* SiH$_2$(OH)-SiH$_3$ + H$_2$O$_2$ + F⁻ in water, oxidation at the Si-Si bond (cluster model of silicon), 3 extra explicit H2O, preassociated etchant at 1 mol/L, multistep oxidation: LC-ωPBE-D3(BJ)/SMD//B3LYP-D4 (remark: this method missed its lab check; the vibrations don't confirm a saddle) Gibbs energy of the first transition state relative to the separated reactants (Si-O forms and H transfer, 25 °C) 52.7 kJ/mol
* Al(OH)$_2$(H$_2$O)-PH$_2$ + Br$_2$ reaction in water (Al–P bond oxidation, cluster model of AlP), 3 more waters included explicitly, 1 mol dm⁻³ etchant, oxidation proceeds stepwise: ωB97M-V/SMD//B3LYP-D4 (remark: this method missed its lab check; no saddle was found, so a constrained structure stands in for it; in ωB97M-V/SMD it lies below a neighboring minimum, so is no barrier from that side; includes the metal's uptake of water; the metal may hold too few waters) Gibbs energy of the first transition state relative to the separated reactants (P-Br forms and Br-Br breaks, 25 °C) 3.3 kJ/mol, Gibbs energy of the second transition state relative to the separated reactants (Al-P breaks, 25 °C) -199.9 kJ/mol
* breaking of the Ge-Si bond in a cluster model of SiGe, GeH$_2$F-SiH$_3$, on reaction with HF$_2$⁻ in the aqueous phase, 1 M etchant, 3 more waters treated explicitly, associative channel: ωB97M-V/SMD//B3LYP-D4 (remark: this method missed its lab check; no saddle was found, so a constrained structure stands in for it) Gibbs energy of the first transition state relative to the separated reactants (Ge-F forms and H transfer, 25 °C) 30.5 kJ/mol, Gibbs energy of the second transition state relative to the separated reactants (Ge-Si breaks, 25 °C) 150.2 kJ/mol
* the aqueous oxidation of the Si-Si bond of Si(SiH3)2(OH)-SiH3 (a cluster model of silicon) by H2O2, 4 further explicit waters, etchant at 1 mol/L, multistep oxidation: ωB97M-V/SMD//B3LYP-D4 (remark: this method missed its lab check; in ωB97M-V/SMD it lies below a neighboring minimum, so is no barrier from that side) Gibbs energy of the first transition state relative to the separated reactants (Si-O forms and H transfer, 25 °C) 74.1 kJ/mol
* NH$_3$-promoted aqueous hydrolysis of SiF$_3$-H at the Si-H bond, 1 M etchant, 3 more waters treated explicitly, associative channel: DLPNO-CCSD(T)/CBS//B3LYP-D4 plus ωB97M-V/SMD solvation (remark: this method missed its lab check; no saddle was found, so a constrained structure stands in for it; in ωB97M-V/SMD it lies below a neighboring minimum, so is no barrier from that side) Gibbs energy of the first transition state relative to the separated reactants (Si-O forms and 2 H transfers, 25 °C) 34.9 kJ/mol
* Hf–O bond cleavage in Hf(OH)$_2$F-OHf(OH)$_3$ (a cluster model of HfO$_2$) by H$_3$PO$_4$ in aqueous solution, 3 added explicit waters, c(etchant) = 1 mol/L, via initial addition of the new group to the metal: ωB97M-V/SMD//B3LYP-D4 (remark: this method missed its lab check; includes the metal's uptake of water; the metal may hold too few waters; forms with a further bridge, which can be much lower, were left out) Gibbs energy of the first transition state relative to the separated reactants (Hf-O forms, 25 °C) -105.0 kJ/mol, Gibbs energy of the first intermediate relative to the separated reactants (with the bond whole and a new group other than water on the metal, 25 °C) -165.7 kJ/mol, Gibbs energy of the second transition state relative to the separated reactants (H transfer, 25 °C) -147.0 kJ/mol, Gibbs energy of the second intermediate relative to the separated reactants (with the bond whole and a new group other than water on the metal, 25 °C) -161.0 kJ/mol, Gibbs energy of the third transition state relative to the separated reactants (Hf-O breaks, 25 °C) -114.4 kJ/mol
* HF$_2$⁻-induced cleavage of the Sn-O bond in the Sn(CH$_3$)(OH)$_2$-OSn(OH)$_2$CH$_3$ cluster model of a tin-oxo resist, in aqueous solution, 3 added explicit waters, c(etchant) = 1 mol/L, via initial addition of the new group to the metal: ωB97M-V/C-PCM//B3LYP-D4 (remark: this method missed its lab check; in ωB97M-V/SMD it lies below a neighboring minimum, so is no barrier from that side; includes the metal's uptake of water; the metal may hold too few waters; forms with a further bridge, which can be much lower, were left out) Gibbs energy of the first transition state relative to the separated reactants (Sn-F forms and H transfer, 25 °C) -16.7 kJ/mol
* aqueous-phase oxidation of Si(SiH$_3$)$_2$F-SiH$_3$ (a model cluster for silicon) by ClO⁻ at the Si-Si bond, 3 more waters included explicitly, 1 mol dm⁻³ etchant, oxidation proceeds stepwise: PBE0-D3(BJ)/SMD//B3LYP-D4 (remark: this method missed its lab check; no saddle was found, so a constrained structure stands in for it) Gibbs energy of the first transition state relative to the separated reactants (Si-O forms, 25 °C) 39.9 kJ/mol
* the aqueous cleavage of the Si-Si bond of SiH(SiH3)2-SiH3 (a cluster model of silicon) by water, 6 further explicit waters, in pure water, associative path: LC-ωPBE-D3(BJ)/SMD//B3LYP-D4 (remark: this method missed its lab check; in ωB97M-V/SMD it lies below a neighboring minimum, so is no barrier from that side) Gibbs energy of the first transition state relative to the separated reactants (Si-O forms and 2 H transfers, 25 °C) 105.0 kJ/mol
* NH$_3$-facilitated splitting of the BF$_2$-OSi(OH)$_3$ cluster (borosilicate glass model) at its B-O linkage by a water molecule in aqueous medium, 1 M etchant, 3 more waters treated explicitly, associative channel: ωB97M-V/SMD//B3LYP-D4 (remark: this method missed its lab check; no saddle was found, so a constrained structure stands in for it; in ωB97M-V/SMD it lies below a neighboring minimum, so is no barrier from that side) Gibbs energy of the first transition state relative to the separated reactants (B-O forms and 2 H transfers, 25 °C) 6.9 kJ/mol
* aqueous cleavage of the Si-O bond of Si(C(CH3)3)(OH)2-OSiH3 (a cluster model of a low-k film or a silane's monolayer) by water (helped by H3PO4), 1 M etchant, 3 more waters treated explicitly, associative channel: LC-ωPBE-D3(BJ)/SMD//B3LYP-D4 (remark: this method missed its lab check; in ωB97M-V/SMD it lies below a neighboring minimum, so is no barrier from that side) Gibbs energy of the first transition state relative to the separated reactants (Si-O forms and 2 H transfers, 25 °C) 108.0 kJ/mol
* aqueous-phase Si–N bond scission by HF + H$_3$O⁺ in the SiCN model cluster Si(NH$_2$)$_3$-N(CH$_3$)SiH$_3$, explicit solvation by 3 extra waters, 1 molar etchant in preassociated form, associative channel: LC-ωPBE-D3(BJ)/SMD//B3LYP-D4 (remark: this method missed its lab check; no saddle was found, so a constrained structure stands in for it) Gibbs energy of the first transition state relative to the separated reactants (Si-O forms, 25 °C) -36.1 kJ/mol
* Si–H bond oxidation in SiF$_3$-H by aqueous ClO⁻, 3 more waters included explicitly, 1 mol dm⁻³ etchant, oxidation proceeds stepwise: ωB97M-V/SMD//B3LYP-D4 (remark: this method missed its lab check; no saddle was found, so a constrained structure stands in for it) Gibbs energy of the first transition state relative to the separated reactants (Si-O forms, 25 °C) 29.7 kJ/mol
* the aqueous cleavage of the Si-O bond of Si(CH3)2-O in the ring Si(CH3)2O(SiH2O) (a cluster model of a low-k organosilicate) by HF, 3 further explicit waters, etchant at 1 mol/L, associative path: r2SCAN-D4/SMD//B3LYP-D4 (remark: this method missed its lab check; a structure keeps a stray imaginary mode) Gibbs energy of the first transition state relative to the separated reactants (Si-F forms and H transfer, 25 °C) 32.6 kJ/mol, Gibbs energy of the intermediate relative to the separated reactants (adduct, 25 °C) 21.2 kJ/mol, Gibbs energy of the second transition state relative to the separated reactants (Si-O breaks, 25 °C) 28.2 kJ/mol
* the aqueous cleavage of the Si-Si bond of SiH(OH)2-SiH3 (a cluster model of silicon) by OH⁻ with N(CH3)4⁺, 3 further explicit waters, etchant at 1 mol/L, its parts already together, associative path: LC-ωPBE-D3(BJ)/SMD//B3LYP-D4 (remark: this method missed its lab check; no saddle was found, so a constrained structure stands in for it) Gibbs energy of the first transition state relative to the separated reactants (Si-O forms, 25 °C) 32.4 kJ/mol
* the aqueous cleavage of the Si-Si bond of SiF-Si at a corner of a ten-atom cage cut from silicon and capped with H, as on a (111) face (a cluster model of silicon) by acid hydrolysis with H3O⁺, 3 further explicit waters, etchant at 1 mol/L, associative path: PBE0-D3(BJ)/SMD//B3LYP-D4 (remark: this method missed its lab check; probably too high, as the hydronium must stay beside the bond) Gibbs energy of the first transition state relative to the separated reactants (Si-O forms and H transfer, 25 °C) 119.2 kJ/mol, Gibbs energy of the first intermediate relative to the separated reactants (adduct, 25 °C) 115.0 kJ/mol, Gibbs energy of the second intermediate relative to the separated reactants (with the bond broken and a new group on the center, 25 °C) 162.1 kJ/mol, Gibbs energy of the product complex relative to the separated reactants (25 °C) -13.8 kJ/mol